Compound & Space group & System & Functional & Remark & Result \\
\hline
C-type Y2O3 & - & Si(Y) defect, charge 0, spin 1/2, on the Y site with 6 O at a mean 2.28 Å, about C1 symmetry, nucleus: O with 4 Y at 2.21 to 2.31 Å, 2.31 Å from the atom with the most spin & PBEsol on HSE06 geometries & this charge is never the stable one & isotropic ¹⁷O hyperfine constant A_iso -10.5 MHz; anisotropic ¹⁷O hyperfine coupling constant b (A∥ = a + 2b) -1.29 MHz; nuclear quadrupole coupling constant of ¹⁷O -0.90 MHz; Voronoi atomic spin population ρ 0.035 electrons \\
MgO & - & Na(Mg)–Ti(Mg) center, charge 0, spin 1/2, about Cs symmetry, nucleus: O with 5 Mg at 2.11 to 2.13 Å and 1 Ti at 2.12 Å, 2.12 Å from the atom with the most spin & HSE & - & isotropic ¹⁷O hyperfine constant A_iso 0.98 MHz; anisotropic ¹⁷O hyperfine coupling constant b (A∥ = a + 2b) -3.27 MHz; nuclear quadrupole coupling constant of ¹⁷O -0.71 MHz; η_EFG 0.54; Voronoi atomic spin population ρ 0.023 electrons; local p-channel spin population (PAW-sphere projection) 0.007 electrons \\
baddeleyite-type HfO2 & - & La(Hf)–Y(Hf) center, charge -1, spin 1/2, about C1 symmetry, nucleus: O with 3 Hf at 2.13 to 2.21 Å and 1 La at 2.43 Å, 4.44 Å from the atom with the most spin & PBEsol on HSE06 geometries & this charge is never the stable one & isotropic ¹⁷O hyperfine constant A_iso -2.92 MHz; anisotropic ¹⁷O hyperfine coupling constant b (A∥ = a + 2b) -3.90 MHz; nuclear quadrupole coupling constant of ¹⁷O 0.76 MHz; Voronoi atomic spin population ρ 0.024 electrons \\
α-Al2O3 & R-3c, rhombohedral & Ca(Al)–Cu(i) center, charge +1, spin 1/2, about C1 symmetry, nucleus: O with 4 Al at 1.93 to 2.10 Å and 1 Cu at 2.02 Å, 2.02 Å from the atom with the most spin & HSE & - & isotropic ¹⁷O hyperfine constant A_iso -12.6 MHz; anisotropic ¹⁷O hyperfine coupling constant b (A∥ = a + 2b) -6.64 MHz; nuclear quadrupole coupling constant of ¹⁷O 1.94 MHz; η_EFG 0.35; Voronoi atomic spin population ρ 0.030 electrons; s contribution to the site's PAW-sphere spin magnetisation 0.002 electrons \\
low quartz (SiO2) & - & Al(Si)–Sn(Si) center, charge 0, spin 1/2, about C1 symmetry, nucleus: O with 1 Si at 1.61 Å and 1 Al at 1.71 Å, 2.52 Å from the atom with the most spin & HSE & HSE06, which gave the structure, may spread the hole too far & isotropic ¹⁷O hyperfine constant A_iso -24.3 MHz; anisotropic ¹⁷O hyperfine coupling constant b (A∥ = a + 2b) -30.1 MHz; nuclear quadrupole coupling constant of ¹⁷O 3.18 MHz; η_EFG 0.79; Voronoi atomic spin population ρ 0.178 electrons; s contribution to the site's PAW-sphere spin magnetisation 0.004 electrons \\
HfZrO4 & Pc, monoclinic & Ga(Hf)–N(O) center, polar orthorhombic phase, Hf and Zr in alternate (001) planes, charge +1, spin 1/2, on the O site with 2 Hf and 1 Zr at a mean 2.11 Å, about C1 symmetry, nucleus: O with 1 Hf at 2.11 Å, 2 Zr at 2.11 to 2.23 Å and 1 Ga at 2.15 Å, 2.97 Å from the atom with the most spin & HSE & - & isotropic ¹⁷O hyperfine constant A_iso -2.29 MHz; anisotropic ¹⁷O hyperfine coupling constant b (A∥ = a + 2b) -1.12 MHz; nuclear quadrupole coupling constant of ¹⁷O -1.59 MHz; η_EFG 0.34; Voronoi atomic spin population ρ 0.005 electrons; local p-channel spin population (PAW-sphere projection) 0.004 electrons \\
anatase TiO2 & I41/amd, tetragonal & Co(Ti) defect, charge 0, spin 1/2, about C2v symmetry, nucleus: O with 1 Co at 1.88 Å and 2 Ti at 1.94 to 2.00 Å, 1.88 Å from the atom with the most spin, mean of 2 alike & PBEsol on HSE06 geometries & a lower, rearranged state exists & isotropic ¹⁷O hyperfine constant A_iso -7.43 MHz; anisotropic ¹⁷O hyperfine coupling constant b (A∥ = a + 2b) -7.32 MHz; nuclear quadrupole coupling constant of ¹⁷O -5.36 MHz; Voronoi atomic spin population ρ 0.036 electrons \\
HfSiO4 & I41/amd, tetragonal & Ni(Hf) defect, charge 0, spin 1, about C1 symmetry, nucleus: O with 1 Si at 1.61 Å, 1 Ni at 2.04 Å and 1 Hf at 2.21 Å, 2.04 Å from the atom with the most spin & DD-PBE0 on HSE06 geometries & - & isotropic ¹⁷O hyperfine constant A_iso -25.4 MHz; anisotropic ¹⁷O hyperfine coupling constant b (A∥ = a + 2b) -3.27 MHz; nuclear quadrupole coupling constant of ¹⁷O 3.33 MHz; Voronoi atomic spin population ρ 0.028 electrons \\
baddeleyite (ZrO2) & - & Ru(Zr) defect, charge +1, spin 3/2, about C1 symmetry, nucleus: O with 1 Ru at 2.04 Å and 3 Zr at 2.21 to 2.51 Å, 2.04 Å from the atom with the most spin & HSE & - & isotropic ¹⁷O hyperfine constant A_iso -3.70 MHz; anisotropic ¹⁷O hyperfine coupling constant b (A∥ = a + 2b) 3.44 MHz; nuclear quadrupole coupling constant of ¹⁷O -3.79 MHz; η_EFG 0.31; Voronoi atomic spin population ρ 0.102 electrons; s contribution to the site's PAW-sphere spin magnetisation 0.002 electrons \\
rutile SnO2 & - & Mo(Sn) defect, charge +1, spin 1/2, about D2h symmetry, nucleus: O with 3 Sn at 2.05 to 2.08 Å, 3.8 Å from the atom with the most spin, mean of 4 alike & HSE & - & isotropic ¹⁷O hyperfine constant A_iso -6.32 MHz; anisotropic ¹⁷O hyperfine coupling constant b (A∥ = a + 2b) -1.10 MHz; nuclear quadrupole coupling constant of ¹⁷O 6.71 MHz; η_EFG 0.14; Voronoi atomic spin population ρ 0.006 electrons; s contribution to the site's PAW-sphere spin magnetisation 0.001 electrons \\
monoclinic Ga2O3 & - & Cl(O)–Zn(Ga) center, charge +1, spin 1/2, on the Ga site with 4 O at a mean 1.84 Å and the O site with 3 Ga at a mean 1.91 Å, about C1 symmetry, nucleus: O with 2 Ga at 1.90 to 2.01 Å and 1 Zn at 1.93 Å, with the most spin & r2SCAN on HSE06 geometries & in a test radical the isotropic part was over 25% off the all-electron value & isotropic ¹⁷O hyperfine constant A_iso -95.3 MHz; anisotropic ¹⁷O hyperfine coupling constant b (A∥ = a + 2b) -89.3 MHz \\